Computed values

Within PBEsol, a tetragonal ordered In0.2Al0.8N(100) slab (I-4) (14.2 Å slab) is found to have a surface energy of 3.47 J m⁻².
a tetragonal MgZn2Se3(100) slab (I-4m2) (6.1 Å slab) was studied in PBEsol, where its surface energy equals 0.47 J m⁻².
a tetragonal Ir2CuO6(100) slab (P4_2/mnm) (8.9 Å slab) was studied in PBEsol, where its surface energy equals 1.64 J m⁻².
Within SevenNet-0 (machine-learned potential), a monoclinic Sc2Zr2O7(010) slab (C2/m) (8.9 Å slab) is found to have a surface energy of 0.92 J m⁻².
an orthorhombic scandium(III) telluride(001) slab (Fddd) (6.1 Å slab) was studied in PBEsol, where its surface energy equals 0.47 J m⁻².
The (11-20) surface of BaGaGeH (P3m1) (4.3 Å film) was studied in r2SCAN+D3(BJ), where its surface energy equals 0.85 J m⁻².
a monoclinic TaAu5(100) slab (C2/m) (11.9 Å slab) was studied in vdW-DF3-opt1 (remark: doubtful: it includes the strain energy of another functional's geometry), where its surface energy equals 1.19 J m⁻².
The (100) surface of Zr4IrGa (I422) (13.2 Å film) was studied in r2SCAN+SOC, where its surface energy equals 2.04 J m⁻².
a tetragonal Ba2SrZn(110) slab (P4mm) (5.7 Å slab) was studied in r2SCAN, where its surface energy equals 0.37 J m⁻².
Within PBEsol, an orthorhombic K2TlCl3(001) slab (Immm) (6.7 Å slab) is found to have a surface energy of 0.28 J m⁻².
Within PET-OMAD-S (machine-learned potential), a triclinic Pt7Cu4(010) slab (P-1) (9.2 Å slab) is found to have a surface energy of 2.01 J m⁻².
Within PBEsol, a monoclinic W5Mo(110) slab (C2/m) (12.0 Å slab) is found to have a surface energy of 4.01 J m⁻².
Within EAM (force field), an orthorhombic Co2Pt2Cu(110) slab (Imm2) (8.5 Å slab) is found to have a surface energy of 2.24 J m⁻².
Within r2SCAN, an orthorhombic Rh2CoCu2Al5(010) slab (Amm2) (4.2 Å slab) (remark: doubtful) is found to have a surface energy of 1.69 J m⁻².
Within MEAM (force field), a tetragonal Zr8Cu(001) slab (I4/mmm) (8.4 Å slab) is found to have a surface energy of 2.40 J m⁻².
Within optB88-vdW, a tetragonal Y2Pd2Al(100) slab (P4/mbm) (11.1 Å slab) (remark: doubtful: it includes the strain energy of another functional's geometry) is found to have a surface energy of 1.50 J m⁻².
Within r2SCAN, a monoclinic NiPS(010) slab (P2_1/c) (10.9 Å slab) is found to have a surface energy of 0.50 J m⁻².
a monoclinic Cu2I3(010) slab (Cc) (6.1 Å slab) was studied in PBEsol, where its surface energy equals 0.19 J m⁻².
Within MACE-MPA-0 (machine-learned potential), a tetragonal Zr2CoNiSb2(110) slab (I-42d) (4.3 Å slab) is found to have a surface energy of 1.49 J m⁻².
a cubic Cs2RbGaF6(110) slab (Fm-3m) (12.9 Å slab) was studied in PBEsol, where its surface energy equals 0.30 J m⁻².
a tetragonal RbMgBi(100) slab (P4/nmm) (9.9 Å slab) was studied in LDA (remark: doubtful: it includes the strain energy of another functional's geometry), where its surface energy equals 0.45 J m⁻².
The (100) surface of WMoIrAg (Pmma) (8.9 Å film) was studied in PET-OMat-S (machine-learned potential), where its surface energy equals 1.86 J m⁻².
Within HSE06, a monoclinic TaIrO4(100) slab (C2/m) (17.8 Å slab) is found to have a surface energy of 1.62 J m⁻².
Within r2SCAN, a tetragonal IrNi5Zn4(110) slab (P4/mmm) (5.6 Å slab) is found to have a surface energy of 2.06 J m⁻².
a hexagonal Hf6PtTe2(10-10) slab (P-62m) (19.8 Å slab) was studied in PET-OMat-S (machine-learned potential), where its surface energy equals 0.98 J m⁻².
Within PET-OMAD-S (machine-learned potential), an orthorhombic LaGa2Al4(100) slab (Cmmm) (4.2 Å slab) is found to have a surface energy of 0.84 J m⁻².
Within MACE-MPA-0 (machine-learned potential), the (11-20) surface of Np2NSb (R-3m) (10.0 Å film) is found to have a surface energy of 1.01 J m⁻².
a trigonal Fe2CoNi3(11-20) slab (P-3m1) (6.2 Å slab) was studied in HSE06 (remark: doubtful: it includes the strain energy of another functional's geometry), where its surface energy equals 1.62 J m⁻².
Within r2SCAN+SOC, an orthorhombic BeCdSe2(100) slab (Pmn2_1) (9.7 Å slab) (remark: doubtful: it includes the strain energy of another functional's geometry) is found to have a surface energy of 0.33 J m⁻².
a monoclinic Rb2IrO2F4(110) slab (C2/m) (15.5 Å slab) was studied in PBEsol, where its surface energy equals 0.19 J m⁻².
a monoclinic VAu(010) slab (P2_1/m) (8.2 Å slab) was studied in r2SCAN+SOC, where its surface energy equals 1.43 J m⁻².
a rhombohedral Cs4ZnAs2(11-20) slab (R-3m) (15.4 Å slab) was studied in HISS+SOC (remark: doubtful: it includes the strain energy of another functional's geometry), where its surface energy equals 0.22 J m⁻².